First-principles data

Formula, Space group, System, Method, Result
GaInZr2N4, Cmmm, at the lattice parameters of ScInZr2N4, PBEsol, average nearest-neighbor distance 2.238 Å; average of the 6 shortest interatomic distances from the Ga site 2.208 Å
ScGaO3, Cm, "-2.4% biaxial strain in the (010) plane, other dimensions held", r2SCAN, average nearest-neighbor distance 1.917 Å; minimum first-shell distance around Ga 1.852 Å; maximum first-shell Ga–neighbour separation r_max 2.125 Å
Cd2ZnTe3, Imm2, "+1.5% uniaxial strain along [001], other dimensions held", PBEsol, average nearest-neighbor distance 2.703 Å; minimum first-shell distance around Zn 2.639 Å; maximum first-shell Zn–neighbour separation r_max 2.673 Å
AlInO3, R3c, at the lattice parameters of ScInO3, PBEsol, average nearest-neighbor distance 1.992 Å; average of the 6 shortest interatomic distances from the Al site 2.089 Å